Calculated properties

Q: What does rev-vdW-DF2 give for the elementary step cyclo[CCCH₂CHCCHCH₂CH]* + O* -> cyclo[CCCH₂CHCCCH₂CH]* + OH* on the Ir(111) surface (remark: not checked against measurements)?
A: The reaction energy with each species adsorbed separately is 0.15 eV.

Q: What does optB88-vdW//r2SCAN+rVV10 give for the reaction O-H* + Hf(NMe2)4 → O-Hf(NMe2)3* + HNMe2 (Hf(NMe2)4 = tetrakis(dimethylamido)hafnium) at a full inhibitor layer of butanal (bound by butanal + H* → C4H9O*; 3.0 per nm²), less one molecule per cell, on hydroxylated m-ZrO₂(1̄11) slab carrying 4.5 bridging OH per nm² (1.33 nm² of surface per supercell) (remark: not checked against measurements)?
A: The ΔE, separated reactants → adsorbed products is -1.97 eV.

Task: estimate the r2SCAN+rVV10//rev-vdW-DF2 result for the reaction CCHCCHC* → CHCCHC* + C* on Ru(10-11) (remark: not checked against measurements).
Answer: reaction energy with each species adsorbed separately -0.91 eV

Q: What does RPBE//rev-vdW-DF2 give for Mo(OH)Cl₄* → MoCl₄* + OH* on Mo(110) (remark: this method puts whole depositions too far uphill)?
A: The reaction energy with each species adsorbed separately is -0.93 eV.

Q: What does RPBE//rev-vdW-DF2 give for the decomposition of surface-bound CH₃N(CH₂)CH₃ to surface-bound CH₃N(CH)CH₃ and hydrogen adatom on Cu(111) (remark: not checked against measurements)?
A: The reaction energy with each species adsorbed separately is 0.58 eV.

Task: estimate the r2SCAN+rVV10 result for the reaction AsH2* → AsH* + H* (decomposition of an adsorbed fragment; the group's H moves to a surface As atom that is three or more bonds from its site, and its As atom bonds to a surface Ga atom that is two bonds from its site) at a threefold atom at the trench's edge and the dimer atom that it bears (Ga-AsH2 and As-H) on otherwise clean GaAs(001)-β2(2×4) surface (slab model with a 2.55 nm² lateral cell) (remark: not checked against measurements).
Answer: reaction energy 0.55 eV

Task: estimate the r2SCAN+rVV10//rev-vdW-DF2 result for CH₃N* → CH₃* + N* on ε-TaN(101̄1) (N-terminated) (remark: not checked against measurements).
Answer: reaction energy with each species adsorbed separately -0.34 eV

Task: estimate the optB88-vdW//rev-vdW-DF2 result for the decomposition of surface-bound RhCl(CO)₂ to surface-bound Rh(CO)₂ and chlorine adatom on Rh(111) (remark: this method puts whole depositions too far uphill).
Answer: reaction energy with each species adsorbed separately -0.15 eV

Task: estimate the ωB97M-V//r2SCAN+rVV10 result for the reaction O-H* + Ta(NtBu)(NMe2)3 → O-Ta(NHtBu)(NMe2)3* (Ta(NtBu)(NMe2)3 = (tert-butylimido)tris(dimethylamido)tantalum) on SiOCH, modeled as methylated amorphous SiO₂ with 2.8 Si-CH₃ and 1.4 OH per nm² (1.45 nm² of surface per supercell) (remark: not checked against measurements; one patch of a glass that a learned potential made; the slab may have a lower form).
Answer: ΔE, separated reactants → adsorbed products -2.13 eV

Task: estimate the rev-vdW-DF2 on r2SCAN+rVV10 geometries result for the reaction Si-CH3 + H2O → Si-OH + CH4 of one molecule with one Si-CH3 bond in organosilicate glass (SiCOH) with two methyl groups to three Si (modelled as Si27C18O45H54) (at one 1.84 Å bond picked for a low product, with the attacked Si bonded to 3 O and 1 C, and the leaving C to 3 H and 1 Si at angles of 107°, 112° and 113° to the bond) (remark: the same calculation in r2SCAN+rVV10 missed its lab check on reaction energies; the glass is a bond-switching model).
Answer: reaction energy ΔE (from the isolated molecule and bare glass, byproduct released as gas, negative if favorable) -1.24 eV

Task: estimate the RPBE//rev-vdW-DF2 result for the reaction NH3* → NH2* + H* on Co(0001) (remark: not checked against measurements).
Answer: reaction energy with each species adsorbed separately 0.12 eV

Task: estimate the rev-vdW-DF2 result for the dissociation step *CH₂NCH → *CH₂N + *CH on the Al-terminated (001) facet of theta-phase CuAl₂ (remark: not checked against measurements).
Answer: reaction energy with each species adsorbed separately -0.79 eV

Task: estimate the optB88-vdW//r2SCAN+rVV10 result for the reaction OH* + aniline → NHPh* + H2O on native oxide of tungsten, modeled as amorphous WO₃ with 4.1 OH per nm² (1.46 nm² of surface per supercell) (remark: not checked against measurements; one patch of a glass that a learned potential made).
Answer: reaction energy including product desorption, relative to the separated reactants -0.13 eV and annealed-surface reaction energy, separated reactants to separated products -0.23 eV

Task: estimate the optB88-vdW//rev-vdW-DF2 result for the reaction Hf(N(CH3)2)3N* → Hf(N(CH3)2)3* + N* on Hf/N-terminated HfN(100) (remark: this method puts whole depositions too far uphill; the program warned about an electronic state).
Answer: reaction energy with each species adsorbed separately 2.62 eV

Task: estimate the rev-vdW-DF2 result for H elimination from cyclo[CH₂CH₂CHCHCH]* to give CpH* and H* on the Ni/Si-terminated (111) facet of NiSi (remark: not checked against measurements).
Answer: reaction energy with each species adsorbed separately 0.32 eV

Q: What does optB88-vdW//rev-vdW-DF2 give for the reaction HI* + O* → OH* + I* on Al/Co-terminated CoAl(110) (remark: not checked against measurements)?
A: The reaction energy with each species adsorbed separately is -1.51 eV.

Task: estimate the RPBE//r2SCAN+rVV10 result for the etch step (*Si)GeH3 + *Si-H → *Si + *Si + GeH4(g) (GeH4 leaving, with a neighbour's H; once the site has reacted with 2 H2) on (2×1) Si₀.₅Ge₀.₅(100) with one hydrogen atom chemisorbed on each atom of the surface dimers (Ge center with bond distances of 1.53, 1.53 and 1.54 Å to H and 2.39 Å to Si before reaction, 2.39 Å bond cleaved, 1.22 nm² simulation cell) (remark: r2SCAN+rVV10 missed its lab check on desorption; may include the relief of strain in an etched pit; one random arrangement of the alloy).
Answer: reaction energy ΔE with the products at infinite separation 0.96 eV and desorption energy of the gas-phase product -0.17 eV

Task: estimate the HSE06-D3(BJ)//r2SCAN+rVV10 result for the reaction O-H* + Ru(EtCp)2 → O-Ru(EtCp)* + EtCpH (Ru(EtCp)2 = bis(ethylcyclopentadienyl)ruthenium) at a full inhibitor layer of aniline (bound by aniline + OH* → C6H6N* + H2O; 2.7 per nm²), less one molecule per cell, on a-TiO₂ with an OH site density of 4.1 sites/nm² (1.46 nm² of surface per supercell) (remark: not checked against measurements; one patch of a glass that a learned potential made).
Answer: ΔE, separated reactants → adsorbed products -0.44 eV

Q: What does HSE06-D3(BJ)//r2SCAN+rVV10 give for the reaction N-H* + Ta(NtBu)(NMe2)3 → N-Ta(NtBu)(NMe2)2* + HNMe2 (Ta(NtBu)(NMe2)3 = (tert-butylimido)tris(dimethylamido)tantalum) on amorphous Si3N4 with 4.3 NH2 and 4.3 NH per nm² (1.16 nm² cell) (remark: not checked against measurements; its edge-sharing tetrahedra may be unusually reactive; one patch of a glass that a learned potential made; the slab has a lower form)?
A: The ΔE, separated reactants → adsorbed products is -1.57 eV, the reaction energy including product desorption, relative to the separated reactants is -1.06 eV and the desorption energy of the gaseous by-product is 0.52 eV.

Task: estimate the optB88-vdW//rev-vdW-DF2 result for the surface reaction Al(CH₃CH(CH₂)CH₃)Cl(ads) → Al(CH₃CH(CH₂)CH₃)(ads) + Cl(ads) on RhAl(110) with Al/Rh termination (remark: this method puts whole depositions too far uphill).
Answer: reaction energy with each species adsorbed separately 0.05 eV

Q: What does optB88-vdW//rev-vdW-DF2 give for CHCHCH* dissociation to C₂H₂* + CH* on Si-terminated MoSi₂(112) (tetragonal phase) (remark: not checked against measurements; the surface itself rearranges)?
A: The reaction energy with each species adsorbed separately is -0.18 eV.

Task: estimate the rev-vdW-DF2 result for the dissociation of adsorbed Si₃H₈ into adsorbed SiH₃SiH₂SiH₂ and H on the Co/Si-terminated CoSi(100) surface (remark: not checked against measurements; an adsorbate has partly split).
Answer: reaction energy with each species adsorbed separately -0.32 eV

Task: estimate the rev-vdW-DF2//r2SCAN+rVV10 result for the etch step (*Ge)(*Si)SiF2 + F2(g) → (*Ge)SiF3 + *SiF (F2 breaking the Si-Si back bond; once the site has reacted with 1 F2; Ge in place of one of the site's Si neighbours) on Si(100)-(2×1):F with one F per dimer atom (simulation box with 1.18 nm² in-plane area) (remark: not checked against measurements).
Answer: ΔE (separated reactants → product) -7.03 eV and net energy change from non-interacting reactants to product at the preferred site among those tested -7.38 eV

Q: What does RPBE//rev-vdW-DF2 give for the elementary step SiHF₃* → SiHF₂* + F* on the Si-terminated (011) surface of MnP-type RhSi (axes b < a < c) (remark: not checked against measurements)?
A: The reaction energy with each species adsorbed separately is -0.84 eV.